r²SCAN+rVV10 run on BaIr2 (space group No. 227) finished: maximum magnetic moment on an individual atom = 0.27 μ_B, magnetization = 0.10 T, absolute value of the spin polarization at EF = 0.0 %, magnetic energy difference ΔE = E_other − EFM (lowest-energy other order) = 6 meV per magnetic atom
Slack's formula on r²SCAN's elastic constants run on RhAsS (space group No. 31) finished: phonon thermal conductivity at T = 300 K (Slack model) = 23.4 W/m-K
hybrid DFT (HSE06) run on RuSeS (space group No. 198) finished: calculated direct gap Eg^dir = 1.71 eV
r²SCAN+rVV10 run on Ag4IBr4Cl (space group No. 8) finished: principal EFG component Vzz at Cl = 34.62 10²¹ V/m², EFG asymmetry parameter η at Cl = 0.15, ³⁵Cl nuclear quadrupole resonance frequency = 34.33 MHz, ³⁵Cl nuclear quadrupole coupling constant = 68.39 MHz
DFT (r2SCAN) run on LiAuBi (space group F-43m) finished: heat of formation = -0.40 eV/atom
r²SCAN+rVV10 run on CaMgBr4 (space group No. 10) finished: heat of formation = -1.99 eV/atom
hybrid DFT (HSE06) run on alarsite (aluminum arsenate) finished: calculated band-gap energy = 6.32 eV
PBEsol, for the best-conducting or the mean polarisation run on Li2Mg2Ga5Al (space group No. 123), wavelength: 300, thickness: 10 finished: lowest plasmon energy (best-conducting or mean polarization) = 13.40 eV
r²SCAN+D4 run on SbBr3 (antimony tribromide) (space group No. 194) finished: heat of formation = -0.54 eV/atom [lab value: SbBr3 (orthorhombic): formation enthalpy -259.4 kJ/mol (298 K)]
DFT (r2SCAN) run on TcRhSi2 (space group No. 4) finished: magnetic moment = 0.00 μ_B/atom
hybrid DFT (HSE06) run on Sr3PbS4 (space group No. 139) finished: calculated band-gap energy = 2.21 eV
r²SCAN+rVV10 run on Sr2Se2S (space group No. 109) finished: magnetic moment = 0.00 μ_B/atom
r²SCAN+rVV10 run on Th2ReTcAl2 (space group No. 8) finished: heat of formation = -0.33 eV/atom
r²SCAN+rVV10 run on CsNa2Ag3Sb2 (space group No. 166) finished: volume = 28.7 A^3/atom
DFT (r2SCAN) run on Ta2NbGaB4 (space group No. 156) finished: ρ = 10.55 g/cc, formation energy ΔEcp relative to the most competing phases = 50 meV atom⁻¹, atomisation energy per atom = 6.93 eV/atom, DOS at the Fermi level = 0.32 per eV per atom
a learned potential, quasi-harmonic to first order, on a structure that the potential relaxed and DFT didn't run on MoCoB4 (space group No. 187) finished: average linear thermal expansion coefficient at 300 K (machine-learning potential) = 5.1 ×10⁻⁶ K⁻¹, linear thermal expansivity α averaged over 300–1000 K with a machine-learned force field = 7.0 ×10⁻⁶ K⁻¹, Grüneisen parameter γ at 300 K (MLIP) = 1.27, αV KT (300 K, ML potential) = 3.99 MPa/K, lattice thermal expansion coefficient (1/a)(da/dT) at 300 K with an ML potential = 5.4 ×10⁻⁶ K⁻¹, b-axis CTE at 300 K (ML potential) = 5.4 ×10⁻⁶ K⁻¹